formula & symmetry & theory & result \\
\hline
hexagonal ZrO & P-62m & r2SCAN & u_rms,∥c(Zr, 298 K) 0.049 Å; root-mean-square displacement of zirconium perpendicular to the c axis at 298 K 0.051 Å; u_rms,∥c(O, 298 K) 0.066 Å; root-mean-square displacement of oxygen perpendicular to the c axis at 298 K 0.063 Å \\
YPt2Sn & No. 194 & r2SCAN & u_rms,∥c(Y, 298 K) 0.071 Å; root-mean-square displacement of yttrium perpendicular to the c axis at 298 K 0.078 Å; u_rms,∥c(Pt, 298 K) 0.081 Å; root-mean-square displacement of platinum perpendicular to the c axis at 298 K 0.078 Å; u_rms,∥c(Sn, 298 K) 0.097 Å; root-mean-square displacement of tin perpendicular to the c axis at 298 K 0.070 Å \\
Ti2Pd2GaBi & I-42d & r2SCAN & u_rms,∥c(Ti, 298 K) 0.076 Å; root-mean-square displacement of titanium perpendicular to the c axis at 298 K 0.078 Å; u_rms,∥c(Pd, 298 K) 0.078 Å; root-mean-square displacement of palladium perpendicular to the c axis at 298 K 0.077 Å; u_rms,∥c(Ga, 298 K) 0.080 Å; root-mean-square displacement of gallium perpendicular to the c axis at 298 K 0.085 Å \\
CoPdTeO6 & No. 163 & r2SCAN+U & u_rms,∥c(O, 298 K) 0.077 Å; root-mean-square displacement of oxygen perpendicular to the c axis at 298 K 0.072 Å \\
Cu2ZnSnSeS3 & No. 1 & r2SCAN & RMS atomic displacement (Sn, a axis, 298 K) 0.095 Å; root-mean-square displacement of tin atoms along b at 298 K 0.095 Å; u_rms,∥c(Sn, 298 K) 0.092 Å; RMS atomic displacement (Se, a axis, 298 K) 0.099 Å; root-mean-square displacement of selenium atoms along b at 298 K 0.095 Å; u_rms,∥c(Se, 298 K) 0.093 Å \\
α-RuP4 & P21/c & r2SCAN & RMS atomic displacement (Ru, a axis, 298 K) 0.053 Å; root-mean-square displacement of ruthenium atoms along b at 298 K 0.053 Å; u_rms,∥c(Ru, 298 K) 0.050 Å; RMS atomic displacement (P, a axis, 298 K) 0.061 Å; root-mean-square displacement of phosphorus atoms along b at 298 K 0.060 Å; u_rms,∥c(P, 298 K) 0.060 Å \\
AuCrS4 & No. 10 & r2SCAN & RMS atomic displacement (Au, a axis, 298 K) 0.103 Å; root-mean-square displacement of gold atoms along b at 298 K 0.068 Å; u_rms,∥c(Au, 298 K) 0.073 Å; RMS atomic displacement (Cr, a axis, 298 K) 0.075 Å; root-mean-square displacement of chromium atoms along b at 298 K 0.070 Å; u_rms,∥c(Cr, 298 K) 0.080 Å \\
YAsS4 & No. 2 & r2SCAN+rVV10 & RMS atomic displacement (S, a axis, 298 K) 0.119 Å; root-mean-square displacement of sulfur atoms along b at 298 K 0.131 Å; u_rms,∥c(S, 298 K) 0.139 Å \\
Co3InSnS2 & No. 166 & r2SCAN & u_rms,∥c(Co, 298 K) 0.079 Å; root-mean-square displacement of cobalt perpendicular to the c axis at 298 K 0.068 Å; u_rms,∥c(In, 298 K) 0.066 Å; root-mean-square displacement of indium perpendicular to the c axis at 298 K 0.095 Å; u_rms,∥c(Sn, 298 K) 0.140 Å; root-mean-square displacement of tin perpendicular to the c axis at 298 K 0.063 Å \\
Na2Ca3Si3O10 & C2/c & r2SCAN & RMS atomic displacement (Si, a axis, 298 K) 0.073 Å; root-mean-square displacement of silicon atoms along b at 298 K 0.067 Å; u_rms,∥c(Si, 298 K) 0.074 Å; RMS atomic displacement (O, a axis, 298 K) 0.096 Å; root-mean-square displacement of oxygen atoms along b at 298 K 0.085 Å; u_rms,∥c(O, 298 K) 0.093 Å \\
Ra2PbO4 & No. 139 & r2SCAN & u_rms,∥c(Ra, 298 K) 0.077 Å; root-mean-square displacement of radium perpendicular to the c axis at 298 K 0.097 Å; u_rms,∥c(Pb, 298 K) 0.070 Å; root-mean-square displacement of lead perpendicular to the c axis at 298 K 0.062 Å; u_rms,∥c(O, 298 K) 0.114 Å; root-mean-square displacement of oxygen perpendicular to the c axis at 298 K 0.120 Å \\
Cu2MnSiTe4 & No. 121 & r2SCAN+rVV10 & u_rms,∥c(Cu, 298 K) 0.137 Å; root-mean-square displacement of copper perpendicular to the c axis at 298 K 0.131 Å; u_rms,∥c(Mn, 298 K) 0.137 Å; root-mean-square displacement of manganese perpendicular to the c axis at 298 K 0.123 Å; u_rms,∥c(Si, 298 K) 0.099 Å; root-mean-square displacement of silicon perpendicular to the c axis at 298 K 0.104 Å \\
Fe3VSe4 & P-4 & r2SCAN & u_rms,∥c(Fe, 298 K) 0.123 Å; root-mean-square displacement of iron perpendicular to the c axis at 298 K 0.120 Å; u_rms,∥c(V, 298 K) 0.096 Å; root-mean-square displacement of vanadium perpendicular to the c axis at 298 K 0.093 Å; u_rms,∥c(Se, 298 K) 0.115 Å; root-mean-square displacement of selenium perpendicular to the c axis at 298 K 0.113 Å \\
hexagonal tantalum heminitride & No. 162 & r2SCAN & u_rms,∥c(Ta, 298 K) 0.049 Å; root-mean-square displacement of tantalum perpendicular to the c axis at 298 K 0.050 Å; u_rms,∥c(N, 298 K) 0.058 Å; root-mean-square displacement of nitrogen perpendicular to the c axis at 298 K 0.056 Å \\
ZnBeSe2 & No. 115 & r2SCAN & u_rms,∥c(Zn, 298 K) 0.097 Å; root-mean-square displacement of zinc perpendicular to the c axis at 298 K 0.101 Å; u_rms,∥c(Be, 298 K) 0.100 Å; root-mean-square displacement of beryllium perpendicular to the c axis at 298 K 0.101 Å; u_rms,∥c(Se, 298 K) 0.084 Å; root-mean-square displacement of selenium perpendicular to the c axis at 298 K 0.085 Å \\
Ba2MgAs2 & No. 36 & r2SCAN+rVV10 & RMS atomic displacement (As, a axis, 298 K) 0.093 Å; root-mean-square displacement of arsenic atoms along b at 298 K 0.104 Å; u_rms,∥c(As, 298 K) 0.106 Å \\
AgCuAl2Te4 & No. 82 & r2SCAN+rVV10 & u_rms,∥c(Ag, 298 K) 0.151 Å; root-mean-square displacement of silver perpendicular to the c axis at 298 K 0.152 Å; u_rms,∥c(Cu, 298 K) 0.140 Å; root-mean-square displacement of copper perpendicular to the c axis at 298 K 0.139 Å; u_rms,∥c(Al, 298 K) 0.109 Å; root-mean-square displacement of aluminum perpendicular to the c axis at 298 K 0.113 Å \\
NiIrSbO6 & No. 102 & r2SCAN+U & u_rms,∥c(O, 298 K) 0.061 Å; root-mean-square displacement of oxygen perpendicular to the c axis at 298 K 0.074 Å \\
ε-FeO(OH) & Pmn21 & r2SCAN+U & RMS atomic displacement (H, a axis, 298 K) 0.145 Å; root-mean-square displacement of hydrogen atoms along b at 298 K 0.116 Å; u_rms,∥c(H, 298 K) 0.120 Å \\
SrCaSn & Pnma & r2SCAN & RMS atomic displacement (Sr, a axis, 298 K) 0.118 Å; root-mean-square displacement of strontium atoms along b at 298 K 0.127 Å; u_rms,∥c(Sr, 298 K) 0.122 Å; RMS atomic displacement (Ca, a axis, 298 K) 0.122 Å; root-mean-square displacement of calcium atoms along b at 298 K 0.107 Å; u_rms,∥c(Ca, 298 K) 0.110 Å \\
KPdZrF7 & No. 52 & r2SCAN & RMS atomic displacement (K, a axis, 298 K) 0.179 Å; root-mean-square displacement of potassium atoms along b at 298 K 0.148 Å; u_rms,∥c(K, 298 K) 0.122 Å; RMS atomic displacement (Pd, a axis, 298 K) 0.079 Å; root-mean-square displacement of palladium atoms along b at 298 K 0.098 Å; u_rms,∥c(Pd, 298 K) 0.103 Å \\
Na3HoCl6 & No. 14 & r2SCAN+rVV10 & RMS atomic displacement (Cl, a axis, 298 K) 0.165 Å; root-mean-square displacement of chlorine atoms along b at 298 K 0.156 Å; u_rms,∥c(Cl, 298 K) 0.174 Å \\
tetragonal Ba2YCu3O6 & No. 123 & r2SCAN & u_rms,∥c(Ba, 298 K) 0.090 Å; root-mean-square displacement of barium perpendicular to the c axis at 298 K 0.085 Å; u_rms,∥c(Y, 298 K) 0.081 Å; root-mean-square displacement of yttrium perpendicular to the c axis at 298 K 0.067 Å; u_rms,∥c(Cu, 298 K) 0.102 Å; root-mean-square displacement of copper perpendicular to the c axis at 298 K 0.077 Å \\
Y3ScS6 & No. 11 & r2SCAN & RMS atomic displacement (S, a axis, 298 K) 0.083 Å; root-mean-square displacement of sulfur atoms along b at 298 K 0.087 Å; u_rms,∥c(S, 298 K) 0.086 Å \\